Simulation summary

Sc₄Cu₄PO₇ in No. 187, middle pair / r2SCAN / calculated maximum gap around the Fermi energy 1.424 eV / calculated E_gap (HOMO-LUMO) 0.000 eV
MgCd₃Zn₂O₆ in No. 8, neutral antisite Cd on the Zn sublattice (Cd_Zn) (site 1 of 2), 24-atom cell, from the pure elements / PBEsol / defect formation enthalpy ΔHf 1.12 eV